Calculated properties

Crystal  Space group  Case  Theory  Remark  Result  measured
Cd$_{4}$Te$_{5}$Zn  I$\bar{4}$m2, tetragonal  -  r2SCAN  -  computed smallest direct gap 1.220 eV  Cd0.8Zn0.2Te (alloy, F-43m): optical gap 1.57 eV (300 K, transmission cut-on energy, optical transmission)
HfSe$_{4}$V  P2/m, monoclinic  -  rVV10  -  density of states within about 0.2 eV of the Fermi level 0.492 states/eV per atom; spin polarisation near the Fermi level 74.46 %; shear modulus (Hill average) 22.55 GPa; Young's modulus (Hill average) 56.72 GPa; largest spin moment on one atom 1.286 μB; Poisson's ratio (Hill average) 0.258  -
Sn5S2SeTe2  C2/m  -  MACE-MPA-0 (machine-learned potential)  -  lowest optical phonon at the zone centre (negative if imaginary) -53.89 cm⁻¹  -
rutile O$_{2}$Sn  -  +1.2% shear strain between [001] and [110]  rigid-ion Morse (force field)  -  energy relative to the unstrained cell 0.675 meV/atom; shear stress 1.505 GPa  -
Ag$_{2}$AsCs$_{4}$P  P$\bar{6}$m2, hexagonal  on the lattice of Cs4Na2PAs  TM  -  computed band gap 0.0 eV  -
As$_{2}$Ga$_{3}$InPSb  Pmm2, orthorhombic  -  HSE06  -  mean distance from Sb to its 4 nearest neighbours 2.633 Å  -
CsF$_{6}$RbSn$_{2}$  Pm, monoclinic  on the lattice of CsRbGe2F6  PET-MAD-S 1.6 (machine-learned potential)  without LO-TO splitting  highest zone-center phonon frequency 516 cm-1  -
GePt$_{2}$SiZr$_{2}$  R3m, rhombohedral  -  PBEsol  without LO-TO splitting  highest zone-center phonon frequency 288 cm-1  -
SnGeO2  P4/nmm  +2% uniaxial strain along [100], other dimensions held  r2SCAN+rVV10  -  computed band gap 1.0 eV  -
Al2PBi  I-42d  -  r2SCAN  -  volume 26 Å³/atom  -
ZrSiC2  P3m1  -  HSE06  -  computed smallest direct gap 1.474 eV  -
As$_{2}$BiCa$_{3}$H$_{3}$Zn$_{3}$  R3, rhombohedral  -  PBEsol  -  mean electron effective mass 0.27 m_e  -